## carbon dioxide (R-3c), at 1 GPa
r²SCAN+D3(BJ) results
min. optical phonon freq. at Γ (imag. as negative): 35.64 1/cm

## ScPdGa5 (P4/mmm)
PET-OMat-S (machine-learned potential) results
enthalpy of formation: -0.47 eV per atom

## ordered Hf0.5Zr0.5Al2 (F-43m)
DFT (PBEsol) results
remark: without LO-TO splitting
highest Γ-point phonon frequency: 490 1/cm

## CsKCd2SPo2 (Cm), biaxial ε_∥ = +2.4%, (001) plane
DFT (PBEsol) results
calculated E_g^dir: 0.922 eV

## V3Zn6Al2Ga (C2/m), at 4 GPa
r2SCAN meta-GGA results
remark: without LO-TO splitting
highest Γ-point phonon frequency: 372 1/cm

## In3PAsSb (Imm2)
r²SCAN50 results
calculated E_g^dir: 2.475 eV

## CuMg2As2O8 (P-1)
MACE-MPA-0 (machine-learned potential) results
remark: without LO-TO splitting
highest Γ-point phonon frequency: 851 1/cm

## Pb2Se3 (R-3m)
r²SCAN+rVV10 results
remark: without LO-TO splitting
highest Γ-point phonon frequency: 156 1/cm